rutile SnO$_2$, clean (110) surface, ordered monolayer of the phosphonic acid C6H6F9O3P (R-PO(OH)2 → RPO3H* + H*, R = 1H,1H,2H,2H-perfluorohexyl, H* on a surface anion), coverage 3.11 molecules nm⁻², 2 per surface cell | BEEF-vdW on rev-vdW-DF2 geometries (remark: not checked against measurements; sensitive to the slab's thickness; a proton has passed between the heads, so the equation gives their average form) | grafting energy per molecule from the vapour onto the ungrafted surface (favourable when negative): -3.10 eV
Si(100)-(2×1), with one NH2 and one H on each dimer, and every NH2 on the same side of the row, etch step (*Si)2(*SiH)Si(NH2) + HCl(g) → (*Si)2(*SiH)SiCl + NH3(g) (HCl replacing NH2), 1.18 nm² cell | r2SCAN+rVV10 (remark: this method missed its lab check on barriers; a higher saddle may lie on the way; the saddle covers only a later part of the step) | TS energy relative to isolated reactants: -0.48 eV
unsupported (001) nanosheet comprising 6 cationic layers of m-Hf$_{0.5}$Zr$_{0.5}$O$_2$ (P21/c), Hf/Zr planar ordering, 2×1 surface supercell, bare, 2 Nd_Hf and 1 V_O per 53 Å² cell, dopants in the second cation layer at the face that was at the lower vacuum level before doping | r2SCAN+rVV10 (remark: not checked against measurements; the doped film is only metastable; includes a move of the O vacancy to the surface; the k-mesh can miss a band edge; 4f levels left out) | IE at the face with the higher vacuum level in the undoped film: 7.98 eV | ionization energy of the face with the lower pre-doping vacuum level: 6.15 eV | electron affinity on the side that had the higher vacuum level in the undoped film: 4.25 eV | electron affinity on the side that had the lower vacuum level in the undoped film: 2.42 eV | calculated bandgap (counting any surface states): 3.7 eV
clean (110) surface of InP, reaction NH3(g) → NH2* + H* (dissociative adsorption; NH2 goes to the In atom and H to the P atom) at two bonded surface atoms (bare In and bare P), 1.47 nm² surface cell | RPBE//r2SCAN+rVV10 (remark: r2SCAN+rVV10 missed its lab check on barriers) | forward barrier from the adsorbed state: 1.93 eV | TS energy relative to isolated reactants: 1.22 eV | E$_a$,rev: 0.23 eV
TiAlN2 (I41/amd), Cd migration by the interstitial mechanism, an ordered alloy | r2SCAN | Bader charge of Cd in the lowest-energy configuration: 0.90 e | magnetic moment of Cd in the lowest-energy state: 0 μ_B | ground-state relaxation volume: 28.8 Å³ | closest Cd-N contact in the lowest-energy structure: 2.07 Å | closest Cd-Al contact in the lowest-energy structure: 2.25 Å | closest Cd-Ti contact in the lowest-energy structure: 2.65 Å
Mo$_3$Al (#223), Al-site Nb | r2SCAN (remark: not checked against measurements) | dissolution energy of Nb with elemental bulk Nb and Al as reference states: 1.75 eV
O vacancy in the interfacial region of orthorhombic Hf$_{0.5}$Zr$_{0.5}$O$_2$(100) on amorphous Al$_2$O$_3$, a-Al$_2$O$_3$ side, 4.2 Å from interface 1, site with 3 Al nearest neighbors | HSE06 (remark: one site in one model; a metastable level; this method missed its lab check; includes rebonding) | ε$_{vert}$(+1 → 0) − E$_{VBM}$(orthorhombic Hf$_{0.5}$Zr$_{0.5}$O$_2$): 5.26 eV | E(q = 0, geometry of q = +1) − E(q = 0, relaxed geometry): 1.65 eV | ε$_{vert}$(0 → +1) − E$_{VBM}$(orthorhombic Hf$_{0.5}$Zr$_{0.5}$O$_2$): 1.47 eV | E(q = +1, geometry of q = 0) − E(q = +1, relaxed geometry): 2.14 eV | ΔQ (+1/0): 7.0 amu^½ Å
elementary step HCOOH(ad) → HCOO(ad) + H(ad) on acac-modified Ir(111) (ligand density 1.9 nm⁻²), 1.61 nm² cell, acac: acetylacetonate | r2SCAN+rVV10//rev-vdW-DF2 (remark: the same calculation in rev-vdW-DF2 missed its lab check on clean surfaces' barriers; any barrier to entering the layer is left out) | transition-state energy relative to the gas-phase reactant: -0.54 eV
Ge(100)-(2×1), with one OH and one H on each dimer, and every OH on the same side of the row, recoil ejection of H from the surface, kick along the outward normal to the H atom, which has 1 H-Ge bond to the surface and lies 0.66 Å below the highest atom, 1.28 nm² cell at 0 K | r2SCAN molecular dynamics (remark: not checked against measurements) | outward kinetic energy of escaped hydrogen (estimated, 3.303 eV recoil): 0.08 eV | outward kinetic energy of escaped hydrogen (estimated, 4.707 eV recoil): 1.52 eV
MoOCl3 adsorbed on Mo(110) precovered with 10.7 Si per nm², 1.12 nm² cell | optB88-vdW//rev-vdW-DF2 (remark: the same calculation in rev-vdW-DF2 missed its lab check on clean surfaces; the surface itself rearranges; an adsorbed state may be short-lived; it may split as it lands) | change in adsorption energy relative to the clean surface (positive = weaker binding): 2.89 eV
clean (110) surface of In$_{0.5}$Ga$_{0.5}$As, C atom (bonded to H, N and C; one of 2 alike) of intact adsorbed pyridine, adsorption density 0.69 nm⁻² | HSE06 ΔSCF on r2SCAN+rVV10 geometries (remark: its lab check passed, but had no case like this; the alloy is an ordered stand-in; less sure, as electrons probably drifted into a level that the hole pulls down) | C 1s core ionization energy (relative to the vacuum level of the surface with no adsorbate, calibrated using one experimental peak): 291.03 eV
alpha-As2Te3 (C2/m), Ag on As's site, on the 4i site with 6 Te neighbours at a mean 2.87 Å, in the growth that favours it most, with chemical potentials relative to the elements of -0.12 eV for Ag and -0.02 eV for As | r2SCAN+rVV10 with HSE06 band edges (remark: not checked against measurements) | ΔE$_f$(q = -1) with the Fermi energy at the VBM: 1.07 eV | ΔE$_f$(q = -2) with the Fermi energy at the VBM: 1.49 eV
wurtzite Zn0.67Mg0.33O with Se on 2.08% of the anion sites, stress-free, one quasi-random Zn32Mg16O47Se cell, uniform polarization reversal through the layered hexagonal structure | r2SCAN (remark: the same calculation in r2SCAN+rVV10 missed its lab check; real films switch at far lower fields) | theoretical intrinsic coercivity from the steepest slope of the polarization-reversal path, forward: 13.7 MV/cm | E$_c$,int from the path's maximum slope, backward direction: 12.7 MV/cm
(0001) face of beta-Si$_3$N$_4$ bearing 6.0 NH$_2$ and 6.0 NH species per square nanometre, Zr atom (in a molecule with no bond to the surface; bonded to 4 N) of intact adsorbed Zr(NMe2)4, adsorption density 0.67 nm⁻² | PBEsol ΔSCF on r2SCAN+rVV10 geometries (remark: its lab check passed, but had no case like this; its calibration, in a metal, may not carry over; less sure for a transition metal in a compound) | Zr 3d5/2 core ionization energy (relative to the vacuum level of the surface with no adsorbate, calibrated using one experimental peak): 184.31 eV
HZO (#7), Hf-site Si paired with Hf-site Ta, polar orthorhombic phase, Hf and Zr in alternate (001) planes, charge 0, spin 1/2, about C1 symmetry, nucleus: O with 1 Ta at 2.06 Å, 1 Hf at 2.12 Å and 1 Zr at 2.13 Å, 2.06 Å from the atom with the most spin | r2SCAN on HSE06 geometries (remark: this charge is never the stable one; in a test radical the isotropic part was over 25% off the all-electron value) | ¹⁷O Fermi contact term: 0.23 MHz | anisotropic ¹⁷O hyperfine coupling constant b (A∥ = a + 2b): -2.52 MHz
MgZn$_7$Se$_8$ (#216), Mg-site As, alloy with an ordered atomic arrangement | HSE06 | d$_{min}$(As–Zn), q = -1: 2.51 Å | As off-site displacement, q = -1: 0.84 Å
ZnTe:In (F-43m, [In] = 1.1×10²¹ cm⁻³, 6.25% of the Zn sublattice), non-SOC calculation, ordered array of charge-neutral dopants, undoped r2SCAN+rVV10 cell parameters | LAK on r2SCAN geometries (remark: not checked against measurements; its carriers are neither clearly free nor bound) | calculated mean in-gap impurity-band position ⟨E$_{IB}$⟩ − E$_{VBM}$ (majority spin): 1.76 eV | calculated energy of the in-gap impurity band bottom in the majority-spin channel with respect to the valence band edge: 1.44 eV | calculated energy from the top of the valence band to the top of the majority-spin impurity band within the bandgap: 1.84 eV | occupation of the spin-up (majority) impurity band in the bandgap: 100 % | projection of the spin-up (majority) in-gap impurity band onto the In atom: 32 % | percentage of the dopant-induced majority-spin band in the gap residing on the atoms next to indium: 50 %
a shorted capacitor of wurtzite ZnO (0001) between Hf(0001) electrodes, 8 cation planes thick, hcp Hf strained to fit the film, single domain | PBEsol on r2SCAN+rVV10 geometries (remark: the same calculation in r2SCAN+rVV10 missed its lab check; an interface reacted; sensitive to the k-mesh; a band edge is near the Fermi level in r2SCAN+rVV10, so carriers may spill into the film; includes any change in the interface's bonding) | change in electron Schottky barrier height on polarization reversal (P away from minus toward the electrode): -0.22 eV
amorphous phase of Zr$_2$Al$_2$O$_7$, one Ar atom, at one cell's bottleneck, in a ring of 2 Al, 3 Zr and 5 O atoms, centred 1.29 Å from the nearest atom of the undisturbed glass, closest contact Ar to O 2.43 Å | transition-state theory on r2SCAN+rVV10 (remark: not checked against measurements; a learned potential made the glass; bonds of the glass change; a lower path may be missing; uncertain by an order of magnitude or more; a real film may be far more permeable) | log₁₀ gas permeability in mol·m/(m²·s·Pa), that cell, dilute limit, 25 °C: -111.1 | log₁₀ gas permeability in mol·m/(m²·s·Pa), that cell, dilute limit, 200 °C: -75.4 | log₁₀ gas permeability in mol·m/(m²·s·Pa), that cell, dilute limit, 400 °C: -57.3
corundum (aluminum oxide), Al-site Ga paired with O-site N, q = +3 | r2SCAN | mean Bader charge per atom for 2 Al atoms lying 2.1 Å from the defect center: 2.51 e | Bader charge of one O atom 2.1 Å from the defect center: -1.58 e | Bader charge of one O atom 2.2 Å from the defect center: -1.08 e | Bader charge on a single O atom at 2.3 Å from the defect centre, the lower of 2 distinct values there: -1.61 e | net Bader charge of one oxygen atom located 2.3 Å from the center of the defect, for the higher-valued of 2 kinds of site there: -1.54 e | Bader charge of one Al atom 2.5 Å from the defect center: 2.50 e
SiO$_2$(101) (α-cristobalite, 4.9 single silanols/nm²), band of the rock of SiH3 bonded to O (2 modes per cell) at the reacting site after the step O-H* + SiH3(NiPr2) → O-SiH3* + HNiPr2, 1.6 nm² supercell | r2SCAN+rVV10 (remark: the product may have lower forms; less sure, as it couples to atoms that were held) | weight of the assigned motion in the band: 65 %
the aqueous cleavage of the Ge-N bond of Ge(OH)3-NHGeH3 (a cluster model of germanium oxynitride) by water, 3 further explicit waters, in pure water, associative path | ωB97M-V/C-PCM//B3LYP-D4 (remark: this method missed its lab check) | relative Gibbs energy of the pre-reactive complex (25 °C, separated reactants as zero): 16.5 kJ mol⁻¹ | G(TS1) − ΣG(isolated reactants) at 25 °C (Ge–O bond formation and 2 H transfers): 57.0 kJ mol⁻¹ | free energy of the adduct intermediate relative to the isolated reactants at 25 °C: 6.5 kJ mol⁻¹ | Gibbs energy of the Ge–N cleavage transition state (TS2) at 25 °C measured from the reactants at infinite separation: 17.1 kJ mol⁻¹ | product-complex free energy at 25 °C, referenced to the free reactants: 18.9 kJ mol⁻¹
amorphous In-Ga oxide (In:Ga = 1:2), 12 non-hydroxyl O atoms (those within 4 Å of the defect) at interstitial H (charge -1; as a hydroxyl; nearest metals Ga at 2.4 Å, Ga at 2.6 Å, In at 2.6 Å, Ga at 2.7 Å and In at 3.0 Å) | r2SCAN (remark: not checked against measurements; a learned potential made the glass; metals trap two of the electrons, and in HSE06 such forms are almost never as stable as charge +1; without the cell's charged background, about 0.2 eV higher per unit of positive charge) | initial-state ⟨E$_B$(defect) − E$_B$(no defect)⟩ for the O 1s level of the same atoms: 0.05 eV
dititanium nitride (#136), interstitial Cl (Cl$_\text{i}$) diffusion, at rest: Cl in a N site, N expelled, highest 3D-diffusion saddle, Cl with 6 Ti neighbours, host N off lattice sites | r2SCAN | partial charge on chlorine from Bader analysis: -1.57 e | chlorine atomic volume V from Bader partitioning: 17.2 Å³
SiHCl$_3$ + CH$_3$C(O)OH → SiHCl$_2$OC(CH$_3$)(O) + HCl (gas-phase protonolysis) | ωB97X-D3(BJ) | length of the newly formed Si–O bond in the first product: 1.67 Å | MBO(Si–O) for the new bond in the first product: 1.14 | Hirshfeld partial charge on the Si atom of the first product: 0.41 e | length of the newly formed H–Cl bond in the second product: 1.28 Å | Mayer bond order of the second product's new hydrogen–chlorine bond: 0.99
aluminum nitride (#186), ordered alloy formed by replacing 1 out of every 8 N atoms with Bi, wurtzite phase, neutral Al$_8$N$_7$Bi cell with P3m1 symmetry, sheared on the (10$\bar{1}$0) plane in the [$\bar{1}$2$\bar{1}$0] direction, all other stresses relaxed to zero | RPBE | shear force per unit deformed area at 14.9% shear strain: 7.56 GPa | shear force per unit deformed area at 15.8% shear strain: 7.55 GPa
a-Ta$_2$O$_5$ between two TiN(001) contacts (5.2 extra O/nm²), O atom (bonded to 1 H at 0.97 Å, 1 Ti at 2.06 Å and 1 Ta at 2.13 Å; bonded to the added H; 2.0 Å into the amorphous Ta2O5 from the electrode's outer plane) at interstitial H (2.4 Å into the amorphous Ta2O5 from the electrode's outer plane) in a stack | r2SCAN ΔSCF (remark: atoms' shifts narrowly missed their lab check; one small model of the interface; the oxide's binding energies are probably too high) | O 1s BE (vs. E$_F$, calibrated to one measured line): 531.63 eV
indium zinc oxide (amorphous, 5 In per 1 Zn), O atom (neighbours In at 2.08 Å (which has 6 O), In at 2.10 Å (5 O), In at 2.14 Å (6 O); 2.75 Å from the defect) at interstitial H (charge -1; as H on metal; nearest metals In at 1.9 Å, In at 2.0 Å, Zn at 2.7 Å, In at 3.2 Å and In at 3.4 Å) | HSE06 ΔSCF on r2SCAN geometries (remark: not checked against measurements; a learned potential made the glass; usually not the lowest form at this charge; without the cell's charged background, about 0.2 eV higher per unit of positive charge) | E$_B$(O 1s) − ⟨E$_B$(O 1s, defect-free film)⟩: -0.48 eV
cobalt (#194), step running along [1$\bar{2}$10] that results from misorientation towards (10$\bar{1}$0) on the (10$\bar{1}$1) surface, (40$\bar{4}$3) vicinal slab, no reconstruction, step height 1 layer, terrace width 17.0 Å, short first interlayer spacing on the terrace, second-lowest-energy step-edge termination (PBEsol), minimum coordination number 6 at Co | LDA on rescaled PBEsol geometries (remark: the same calculation in r2SCAN+rVV10 missed its lab check; depends on the convention for the terraces' area, here their perpendicular projection) | step energy per repeat unit along the edge: 547 meV | formation energy per unit length of step edge: 225.1 meV/Å
P absorbed interstitially just beneath the NiAl(110) surface with Al/Ni termination, 1.4 × 10¹⁴ P atoms/cm², most stable position in the 2.15–4.3 Å depth range | r2SCAN+rVV10 on rescaled rev-vdW-DF2 geometries (remark: the same calculation in rev-vdW-DF2 missed its lab check on pure metals; a host atom moved far off its site; metastable, as a structure with a displaced host atom lies lower) | reaction energy ΔE for PH$_3$(g) → absorbed P + 3/2 H$_2$(g) (ΔE < 0 exothermic): 3.28 eV | relative energy vs. surface P: 4.28 eV
indium zinc oxide (amorphous, 1 In per 3 Zn), O atom (bonded to 1 In and 3 Zn at 2.01 to 2.07 Å), pristine, quenched model 6 | r2SCAN (remark: such values missed their lab check; a learned potential made the glass) | nuclear quadrupole coupling constant C_Q of ¹⁷O: 3.27 MHz | quadrupolar asymmetry parameter η$_Q$: 0.58
interstitial Mo impurity in hydrogenated silicon carbonitride dielectric (amorphous SiCN:H, [H] = 21 at.%), lowest-energy site per supercell, averaged over supercells | DD-PBE0 on r2SCAN geometries (remark: not checked against measurements; the glass is a bond-switching model; the guest binds to a flaw of the glass in some cells; inside a band) | charge-state transition level (4+/3+) referenced to the VBM: -0.31 eV